DFT results

According to r2SCAN+rVV10, 4H-SiC(0001), with one H on each top Si atom, after adsorbing 3.1 HCl per nm² (0.98 nm² cell) (remark: a rebuilt layer, which a real surface needn't reach; from a provisional projection; on the hexagonally stacked one of this polytype's two terraces) has a mean ICOHP of the intact back bonds to C before the modification (lifted surface Si bonded to 1 Cl and 1 H of the added atoms) of -7.02 eV and a mean ICOHP of the intact back bonds to C after the modification (lifted surface Si bonded to 1 Cl and 1 H of the added atoms) of -6.47 eV.

According to r2SCAN+rVV10, initially bare diamond(100), with symmetric dimers (2×1), after adsorbing 4.0 F per nm² (1.01 nm² cell) (remark: from a provisional projection; r2SCAN+rVV10's magnetism here may be an artefact) has a mean ICOHP of the intact C–C back bonds before modification, for surface C bonded to 1 F of the added atoms of -12.84 eV and a mean ICOHP of the intact C–C back bonds after modification, for surface C bonded to 1 added F of -10.37 eV.